Formula  Symmetry  Method  Result  measured
wurtzite BAs  P63mc  DFT-r2SCAN  wavenumber ν̃ of the most intense IR line 696 cm⁻¹; integrated intensity of the strongest infrared absorption band 32.2 km/mol; infrared intensity sum 47.8 km/mol; maximum polar-mode LO frequency ωLO 699 cm⁻¹  BAs (zinc blende, F-43m): zone-centre LO phonon 714 cm⁻¹ (Raman scattering)
trigonal CaPdSeO6  No. 149  DFT-r2SCAN  vibrational free energy at 50 K 76 meV per atom; vibrational free energy at 100 K 75 meV per atom; vibrational free energy at 200 K 69 meV per atom; vibrational free energy at 298 K 56 meV per atom; vibrational free energy at 600 K -19 meV per atom; vibrational free energy at 1000 K -171 meV per atom  -